SrWN3 in P21/c, No. 14, temperature: 300; r²SCAN; lattice thermal conductivity in its best direction at 300 K by the Boltzmann equation in r2SCAN 4.32 W/(m K); mean lattice thermal conductivity with one isotope of each element at 300 K by the Boltzmann equation in r2SCAN 3.42 W/(m K); share of the heat-carrying phonons' scattering that is by four-phonon collisions at 300 K by the Boltzmann equation in r2SCAN 7.3 %; free path beyond which half of the heat is carried at 300 K by the Boltzmann equation in r2SCAN 15.5 nm; lattice thermal conductivity along a at 300 K by the Boltzmann equation in r2SCAN 3.00 W/(m K); lattice thermal conductivity along b at 300 K by the Boltzmann equation in r2SCAN 2.92 W/(m K)
PbSb2Te4 in R-3m, No. 166; r2SCAN+rVV10; lattice thermal conductivity in its best direction at 300 K by the Boltzmann equation in r2SCAN 1.31 W/(m K)
BaCaSn in Pnma, No. 62; r²SCAN; lattice thermal conductivity in its best direction at 300 K by the Boltzmann equation in r2SCAN 1.78 W/(m K)
chalcopyrite CdGeP2; r²SCAN; lattice thermal conductivity in its best direction at 300 K by the Boltzmann equation in r2SCAN 14.11 W/(m K)
Cu2BeSiTe4 in I-4, No. 82, temperature: 300; r²SCAN; lattice thermal conductivity in its best direction at 300 K by the Boltzmann equation in r2SCAN 11.35 W/(m K); mean lattice thermal conductivity with one isotope of each element at 300 K by the Boltzmann equation in r2SCAN 11.56 W/(m K); share of the heat-carrying phonons' scattering that is by four-phonon collisions at 300 K by the Boltzmann equation in r2SCAN 12.9 %; free path beyond which half of the heat is carried at 300 K by the Boltzmann equation in r2SCAN 157.5 nm; lattice thermal conductivity along a at 300 K by the Boltzmann equation in r2SCAN 11.09 W/(m K); lattice thermal conductivity along b at 300 K by the Boltzmann equation in r2SCAN 11.09 W/(m K)
hexagonal GaTe in P63/mmc, No. 194; r2SCAN+rVV10; lattice thermal conductivity in its best direction at 300 K by the Boltzmann equation in r2SCAN 17.92 W/(m K)
AgAlTeS in Cc, No. 9; r2SCAN+rVV10; lattice thermal conductivity in its best direction at 300 K by the Boltzmann equation in r2SCAN 1.31 W/(m K)
CaGaO(BO3) in Ccc2, No. 37; r²SCAN; lattice thermal conductivity in its best direction at 300 K by the Boltzmann equation in r2SCAN 3.90 W/(m K)
Zn2Si2SbAs3 in C2; r²SCAN; lattice thermal conductivity in its best direction at 300 K by the Boltzmann equation in r2SCAN 17.47 W/(m K)
Mg2CdZn2S5 in Cmc21, temperature: 300, grain: 20; r²SCAN; lattice thermal conductivity in its best direction at 300 K by the Boltzmann equation in r2SCAN 9.23 W/(m K); mean lattice thermal conductivity with one isotope of each element at 300 K by the Boltzmann equation in r2SCAN 7.84 W/(m K); share of the heat-carrying phonons' scattering that is by four-phonon collisions at 300 K by the Boltzmann equation in r2SCAN 9.9 %; free path beyond which half of the heat is carried at 300 K by the Boltzmann equation in r2SCAN 196.5 nm; lattice thermal conductivity along a at 300 K by the Boltzmann equation in r2SCAN 6.23 W/(m K); lattice thermal conductivity along b at 300 K by the Boltzmann equation in r2SCAN 7.51 W/(m K)
Sc3MoN4 in P-1, No. 2, temperature: 300; r²SCAN (remark: without scattering by electrons); lattice thermal conductivity in its best direction at 300 K by the Boltzmann equation in r2SCAN 20.79 W/(m K); mean lattice thermal conductivity with one isotope of each element at 300 K by the Boltzmann equation in r2SCAN 17.72 W/(m K); lattice thermal conductivity along a at 300 K by the Boltzmann equation in r2SCAN 18.21 W/(m K); lattice thermal conductivity along b at 300 K by the Boltzmann equation in r2SCAN 20.73 W/(m K); lattice thermal conductivity along c at 300 K by the Boltzmann equation in r2SCAN 13.89 W/(m K)
Cu2GaAlSe4 in I-4; r²SCAN; lattice thermal conductivity in its best direction at 300 K by the Boltzmann equation in r2SCAN 6.80 W/(m K)
GaAl3P4 in P-43m; r²SCAN; lattice thermal conductivity in its best direction at 300 K by the Boltzmann equation in r2SCAN 48.99 W/(m K)
ZnAlSbTe in R3m, No. 160; r²SCAN; lattice thermal conductivity in its best direction at 300 K by the Boltzmann equation in r2SCAN 16.13 W/(m K)
CuGa2AsTe2 in I-4m2; r²SCAN; lattice thermal conductivity in its best direction at 300 K by the Boltzmann equation in r2SCAN 15.23 W/(m K)
wurtzite-kesterite Cu2ZnSnS4; r²SCAN; lattice thermal conductivity in its best direction at 300 K by the Boltzmann equation in r2SCAN 9.10 W/(m K)
zinc blende ZnS; r2SCAN+rVV10; lattice thermal conductivity in its best direction at 300 K by the Boltzmann equation in r2SCAN 38.64 W/(m K); rise in the lattice thermal conductivity in r2SCAN with dispersion forces at 300 K with one isotope of each element 15.1 %
Sc2TiO5 in Cmcm, No. 63, temperature: 300; r²SCAN; lattice thermal conductivity in its best direction at 300 K by the Boltzmann equation in r2SCAN 9.54 W/(m K); mean lattice thermal conductivity with one isotope of each element at 300 K by the Boltzmann equation in r2SCAN 8.99 W/(m K); share of the heat-carrying phonons' scattering that is by four-phonon collisions at 300 K by the Boltzmann equation in r2SCAN 7.9 %; free path beyond which half of the heat is carried at 300 K by the Boltzmann equation in r2SCAN 40.4 nm; lattice thermal conductivity along a at 300 K by the Boltzmann equation in r2SCAN 9.26 W/(m K); lattice thermal conductivity along b at 300 K by the Boltzmann equation in r2SCAN 8.12 W/(m K)
Mg3HgTe4 in P-43m, No. 215; r2SCAN+rVV10; lattice thermal conductivity in its best direction at 300 K by the Boltzmann equation in r2SCAN 2.26 W/(m K); rise in the lattice thermal conductivity in r2SCAN with dispersion forces at 300 K with one isotope of each element 1.9 %
MgMo3S4 in P-1, No. 2; r²SCAN; lattice thermal conductivity in its best direction at 300 K by the Boltzmann equation in r2SCAN 2.77 W/(m K)
ZrSi2O6 in C2/c, No. 15; r²SCAN; lattice thermal conductivity in its best direction at 300 K by the Boltzmann equation in r2SCAN 11.96 W/(m K)
Y4SeS5 in C2/m, No. 12; r²SCAN; lattice thermal conductivity in its best direction at 300 K by the Boltzmann equation in r2SCAN 6.61 W/(m K)
Rb2Zn5As4 in Cmcm; r²SCAN; lattice thermal conductivity in its best direction at 300 K by the Boltzmann equation in r2SCAN 1.64 W/(m K); rise in the lattice thermal conductivity in r2SCAN at 300 K with one isotope of each element 0.3 %
AuScS2 in R-3m, No. 166; r²SCAN; lattice thermal conductivity in its best direction at 300 K by the Boltzmann equation in r2SCAN 9.56 W/(m K)